We ran HSE on Hf3Ni3Sb4 (I-43d) and found that its computed E_g (direct) is 0.98 eV and its computed band-gap energy (incl. SOC) is 0.71 eV.
We ran r²SCAN+rVV10 on B3 magnesium sulphide and found that its magnetic moment per atom is 0.00 μB per atom.
We ran r²SCAN on distorted-rutile niobium dioxide (I41/a, tetragonal) and found that its electronic part of the relative permittivity at the r²SCAN level is 9.74. Experimentally, it has an electronic permittivity of 7.2 (low-temperature phase (distorted rutile), in the basal plane, 298 K, IR reflectance oscillator fit).
When hexagonal CInNi3 (P63/mmc, hexagonal) is calculated with r²SCAN, the magnetic moment per atom is 0.00 μB per atom.
We ran r²SCAN on monoclinic Al4N3Sc6 (C2/m, monoclinic) and found that its modulus of rigidity is 83 GPa and its Young's modulus is 202 GPa.
When orthorhombic silver(II) sulfate (AgSO4) (Pnma, orthorhombic) is calculated with r²SCAN, the E_f is -1.01 eV per atom.
We ran r²SCAN+rVV10 on monoclinic Ac4AlLaMg2N10Si2 (P21/m, monoclinic) and found that its E_f is -1.46 eV per atom.
When Rh5Ge3 (P63/mcm) is calculated with r²SCAN, the computed bandgap is 0.00 eV. As measured, Rh5Ge3 (Pbam) has a band gap of 0 eV (a metal, no gap).